[r²SCAN] ordered Sc0.6In0.4N (Immm), (100) plane strained biaxially by -1.5%: calculated electronic band gap = 1.38 eV
[r²SCAN] PbCdSe2 (P3m1): volume = 33.5 Å³/atom
[HSE06] WMn3Te8 (R-3m): net magnetization = 0.95 μ_B/atom
[r²SCAN] NiCu8In5 (Amm2): volume = 14.9 Å³/atom
[rVV10] FeNi2Ga (P4/mmm), at a pressure of 5 GPa: net magnetization = 0.76 μ_B/atom; vs observed: FeNi2Ga (orthorhombic martensite) at ambient pressure: saturation moment per atom = 0.792 μB (5 K)
[LDA (VWN)] Sc2Ti3N4 (P-3m1): N(E) within ~0.2 eV of EF = 0.479 states/eV per atom
[rVV10] USn (Pm-3m): N(E) within ~0.2 eV of EF = 2.280 states/eV per atom, average vF = 1.551 10⁵ m/s, spin polarisation of the electronic states near the Fermi level = 70.54 %, maximum spin magnetic moment on a single atom = 2.670 μ_B
[r²SCAN] Pb3SnTeSSe2 (C2/m): calculated electronic band gap = 0.43 eV
[r²SCAN] NpOs2Si2 (I4/mmm): net magnetization = 0.73 μ_B/atom
[MACE-MPA-0 (machine-learned potential)] CaAuAg3 (I4mm): wavenumber of the lowest-lying optical phonon at the Brillouin zone centre (negative if imaginary) = 61.78 1/cm
[LDA] Sc2PdSb3 (P-4m2) (remark: doubtful): N(E) within ~0.2 eV of EF = 0.654 states/eV per atom
[r²SCAN] YRh2P2 (P4/nmm): N(E) within ~0.2 eV of EF = 0.472 states/eV per atom
[r²SCAN] Ag2ZnSiS2Te2 (Pm): volume = 24.9 Å³/atom
[r²SCAN] NbBi6O12 (R-3): cell parameter a = 10.30 angstrom, c lattice constant = 9.464 angstrom, ρ = 8.819 g/cm³, average distance from each atom to its closest neighbor = 2.119 angstrom
[PBEsol] cubic cesium manganese trichloride (remark: doubtful): me* = 3.71 m0
[PBEsol] hexagonal Laves phase Mn2Co3Ge, (11-20) plane strained biaxially by -0.5%: volume = 11.8 Å³/atom
[GFN1-xTB (tight binding)] MoCo3Si4 (R3), (0001) plane strained biaxially by +1%, remaining dimensions unchanged: strain energy Es = 2.801 meV atom⁻¹, mean in-plane stress (negative in compression) = 2.950 GPa
[HSE06+D3] bismuth trioxide (R3m): ρ = 8.199 g/cm³, average distance from each atom to its closest neighbor = 2.139 angstrom, cell parameter a = 6.562 angstrom, c lattice constant = 7.591 angstrom, avg. NN distance at the Bi site (3 neighbors) = 2.215 angstrom; vs observed: Bi2O3 (α (bismite), P21/c): density = 9.371 g/cm³ (298 K, X-ray density)
[LDA] CH3Cl (Cmc21), at a pressure of 3 GPa: calculated minimum vertical band gap = 5.570 eV
[PET-OMat-S (machine-learned potential)] AgPdSn (F-43m) (remark: without LO-TO splitting): highest phonon wavenumber at q = 0 (without LO–TO splitting) = 160 1/cm
[LDA] Cu4Ga4SeSTe6 (Pm) (remark: doubtful: it includes the strain energy of another functional's geometry): ΔEf = -0.07 eV per atom
[PBEsol] In4GaAsSb4 (Imm2), (001) plane strained biaxially by +0.8%: volume = 32.3 Å³/atom
[HISS] Sc2TaN3O (Immm): calculated minimum vertical band gap = 1.707 eV, reciprocal of the direction-averaged inverse hole effective mass = 0.608 m0
[PBEsol] BaTiSe3 (Pm-3m): ΔEf = -1.46 eV per atom